Simulation summary

Task: estimate the DFT-r2SCAN result for Cu₃CoSe₄ (copper cobalt selenide) (No. 215).
Answer: volume 20.5 Å³/atom

Task: estimate the DFT-HSE06 result for CaLaMnCrO6 (Pc).
Answer: computed band gap 2.54 eV

Task: estimate the r²SCAN+rVV10 result for C₁₂H₈CdN₈S₂ (No. 2).
Answer: m_e* at 12° from [101̄] 3.1 m0, m_e* at 23° from [101] 6.2 m0 and effective mass of electrons (13° from the normal to the a–c plane) 22 m0

Task: estimate the DFT-r2SCAN result for YRh2 (Fd-3m).
Answer: interband imaginary permittivity ε″ at 3 eV 15 and interband imaginary permittivity ε″ at 5 eV 8.2